Simulation summary

optB88-vdW predicts that Ag3Sb in Pm-3m has a density of states within about 0.2 eV of the Fermi energy of 0.303 states/eV per atom, an average vF of 10.51 10⁵ m/s, a G_Hill of 20.11 GPa, a VRH Young's modulus of 55.91 GPa, a stiffness matrix element C11 of 105.5 GPa and a stiffness matrix element C12 of 74.76 GPa.
Experimentally, unstrained PtMn (P4/mmm) has an ordered moment of 4.3 μB (for Mn, neutron diffraction). optB88-vdW gives PtMn in P4/mmm (+1% biaxial strain in the (110) plane) (remark: not the ground state) a density of states within about 0.2 eV of the Fermi energy of 0.506 states/eV per atom, an average vF of 5.320 10⁵ m/s, a degree of spin polarisation around EF of -31.24 %, a maximum atom-resolved spin moment of 3.799 μB, a ΔE vs. the undeformed cell of 2.238 meV atom⁻¹ and a ⟨σ∥⟩ (tension positive) of 2.321 GPa.
PBEsol gives As4CoCr3 in P2/m a density of states within about 0.2 eV of the Fermi energy of 0.760 states/eV per atom, a degree of spin polarisation around EF of 0.21 % and a maximum atom-resolved spin moment of 2.210 μB.
LDA predicts that PbSe2Zn in R-3m (remark: doubtful) has a density of states within about 0.2 eV of the Fermi energy of 0.061 states/eV per atom.
PBE predicts that CoCuSi2 in Pmc21 (+2% biaxial strain in the (001) plane) has a density of states within about 0.2 eV of the Fermi energy of 0.323 states/eV per atom.
r2SCAN predicts that a two-dimensional crystal of HfSe2SnTe2 has a density of states within about 0.2 eV of the Fermi energy of 0.240 states/eV per atom.
r2SCAN gives HfMoN2 in P-3m1 (+1.6% biaxial strain in the (11-20) plane, other dimensions held) a density of states within about 0.2 eV of the Fermi energy of 0.287 states/eV per atom, an average vF of 3.789 10⁵ m/s, a ΔE vs. the undeformed cell of 12.99 meV atom⁻¹ and a ⟨σ∥⟩ (tension positive) of 11.83 GPa.
PBEsol gives MoTaW2 in Pmmm a density of states within about 0.2 eV of the Fermi energy of 0.406 states/eV per atom and an average vF of 7.637 10⁵ m/s.
MS2 predicts that C2Hf2N3Nb3 in C2/m has a density of states within about 0.2 eV of the Fermi energy of 0.360 states/eV per atom.
PBE gives K6CSe in P-6m2 (at 12 GPa) a density of states within about 0.2 eV of the Fermi energy of 0.449 states/eV per atom.
LDA gives hexagonal GaMnPt in P63/mmc a density of states within about 0.2 eV of the Fermi energy of 0.663 states/eV per atom, a degree of spin polarisation around EF of -33.95 % and a maximum atom-resolved spin moment of 3.360 μB.
RPBE predicts that Au2CaSi2 in I4/mmm has a density of states within about 0.2 eV of the Fermi energy of 0.287 states/eV per atom.
PBE predicts that PdPt2Si in Pmc21 (on the lattice of Pt2GeSi) (remark: doubtful) has a density of states within about 0.2 eV of the Fermi energy of 0.221 states/eV per atom.
PBE predicts that BaCd2S3 in Cmmm (at 4 GPa) has a density of states within about 0.2 eV of the Fermi energy of 0.104 states/eV per atom.
rSCAN predicts that B2LuRu3 in P6/mmm (+3% biaxial strain in the (0001) plane) has a density of states within about 0.2 eV of the Fermi energy of 0.649 states/eV per atom.
r2SCAN gives Mn3Ni3Sn2 in Pm (+2.4% uniaxial strain along [100]) a density of states within about 0.2 eV of the Fermi energy of 0.506 states/eV per atom, a degree of spin polarisation around EF of -9.30 % and a maximum atom-resolved spin moment of 3.783 μB.
SCAN gives CoRu in R-3m (remark: not the ground state) a density of states within about 0.2 eV of the Fermi energy of 1.024 states/eV per atom, an average vF of 4.473 10⁵ m/s, a degree of spin polarisation around EF of 5.98 % and a maximum atom-resolved spin moment of 1.874 μB.
LAK gives N2WZr in R-3m a density of states within about 0.2 eV of the Fermi energy of 0.446 states/eV per atom and an average vF of 6.314 10⁵ m/s.
PBE gives Si2TaTi in Cmmm a density of states within about 0.2 eV of the Fermi energy of 0.545 states/eV per atom and an average vF of 4.412 10⁵ m/s.
LDA predicts that Sb in Im-3m has a density of states within about 0.2 eV of the Fermi energy of 0.606 states/eV per atom and an average vF of 14.50 10⁵ m/s.
PBE gives C2Hf2N3Ti3 in Imm2 (+1% biaxial strain in the (001) plane) a density of states within about 0.2 eV of the Fermi energy of 0.347 states/eV per atom, a ΔE vs. the undeformed cell of 3.505 meV atom⁻¹ and a ⟨σ∥⟩ (tension positive) of 5.445 GPa.
WC gives a two-dimensional crystal of AlI2Pd5 (+1.5% uniaxial strain in its plane, at right angles to a shortest lattice vector) (remark: doubtful) a density of states within about 0.2 eV of the Fermi energy of 0.336 states/eV per atom.
PBE+SOC gives AgAl2Cu5 in R-3m a density of states within about 0.2 eV of the Fermi energy of 0.270 states/eV per atom.
r2SCAN predicts that Pt3Sb in I4/mmm (+2.25% shear strain between [100] and [001]) (remark: doubtful: the cells may differ in a second way, such as a distortion that only some of them made, so their differences needn't come from the stated change) has a density of states within about 0.2 eV of the Fermi energy of 0.157 states/eV per atom.